Calculations on Au on Si's site next to interstitial O in diamond cubic Si (Fd-3m) (charge 0, spin 1/2, about Cs symmetry, nucleus: Si with 1 O at 1.62 Å, 2 Si at 2.33 Å and 1 Au at 2.42 Å, 3.99 Å from the atom with the most spin) with HSE (remark: the isotropic part lacks core polarization) yield a ²⁹Si A-tensor principal component of least magnitude of 12.4 MHz, a ²⁹Si principal hyperfine coupling constant (intermediate in magnitude) of 12.4 MHz and a silicon-29 hyperfine interaction along the principal axis of strongest coupling of 14.6 MHz.